* tantalum disulphide, 2D form: r²SCAN+rVV10 density of states within about 0.2 eV of the Fermi energy 0.519 states/eV per atom
* HfTiMo2CN3 (P3m1), 1 + 1 superlattice: DFT (PBEsol) average volume per atom 10.3 Å³ per atom
* V₄C₂AsP (P6̄m2), periodic 1/1 multilayer: r2SCAN meta-GGA theoretical band-gap energy 0.00 eV
* vanadium(IV) telluride, 2D form: DFT-LDA largest single-site spin moment (m_max) 0.682 Bohr magnetons
* ZnHf₂ (I4/mmm): DFT (PBEsol) ΔHf -0.18 eV/atom
* MoTe2, sheet: rev-vdW-DF2 ΔHf -0.14 eV/atom
* RhCu₃N (Pm3̄m): DFT (PBEsol) magnetic moment per atom 0.00 μB/atom
* zirconium nitride bromide, 2D form, double layer, interlayer rotation 180°, Br at the N top site: r²SCAN+rVV10 ionization potential (IP) 6.51 eV
* PtCu (P4/nmm), periodic 2/2 multilayer: PET-MAD-S 1.6 (machine-learned potential) average volume per atom 13.5 Å³ per atom
* GeSi₂C₃ (P6₃mc): GFN1-xTB (tight binding) hole effective mass (harmonic mean over directions) 1.057 m_e
* GaPd₂LaSb (Pma2), periodic 2/2 multilayer: rVV10 density of states within about 0.4 eV of the Fermi energy 0.553 states/eV per atom
* AlScGa₂As₄ (Pm), periodic 1/1 multilayer: DFT (PBE) conduction-band effective mass 0.06 m_e
* ordered Cd₀.₅Hg₀.₅Se (P3m1), periodic 3/3 multilayer: PET-OMAD-S+D3(BJ) (machine-learned potential) average volume per atom 27.6 Å³ per atom
* SnZrS₄ (P2/m): PBE+D3(BJ) unit cell dimension a 5.741 Å, b-axis lattice constant 3.640 Å, lattice constant c 6.403 Å, mass density 4.199 g/cm³, mean nearest-neighbour (NN) spacing 2.557 Å, cell angle beta (conventional cell) 91.96 degrees
* ordered Ti₂Al₀.₅Ga₀.₅C (P6̄m2), periodic 1/1 multilayer: PET-OMAD-S (machine-learned potential) average volume per atom 13.5 Å³ per atom
* dithallium oxide, 2D form, 180°-twisted bilayer with Tl directly above non-interfacial Tl: DFT (PBEsol) bilayer binding energy 0.164 J/m²
* ordered ZnS₀.₅Te₀.₅ (P3m1): PBE+D3(BJ) average volume per atom 23.7 Å³ per atom
* AlVSe2S2 (Pm), 1 + 1 superlattice: PBE+D3(BJ) density of states within about 0.4 eV of the Fermi energy 0.459 states/eV per atom, spin polarisation of the electronic states near the Fermi level 20.55 %, largest single-site spin moment (m_max) 0.319 Bohr magnetons
* silver tantalate (R3̄c): r2SCAN meta-GGA hole effective mass (harmonic mean over directions) 1.804 m_e
* lead monoselenide, 2D form, bilayer, one layer rotated by 180°, Pb directly above Pb: r2SCAN meta-GGA (remark: doubtful) ionization potential (IP) 6.32 eV
* NbTiHfN₃ (P3m1): AM05 theoretical band-gap energy 0.00 eV
* ordered W₀.₅Mo₀.₅S₂ (P6̄m2): PBE+D3(BJ) hole effective mass (harmonic mean over directions) 0.675 m_e
* VCo3 (I4/mmm): DFT (PBE) magnetic moment per atom 0.49 μB/atom
* TaWCN (P3m1), 2 + 2 superlattice: PET-OMat-S (machine-learned potential) average volume per atom 13.1 Å³ per atom